bare Ir(111), recoil ejection of Ir from the surface, kick along the outward normal to the Ir atom, which has 9 Ir-Ir bonds to the surface and is outermost, 0.76 nm² cell at 0 K, one trajectory after a recoil of 9.783 eV by r2SCAN molecular dynamics => magnetic moment within the Ir's atomic spheres (at 190.19 fs) 2.51 μB, magnetic moment within the Ir's atomic spheres (at 250.19 fs) 2.45 μB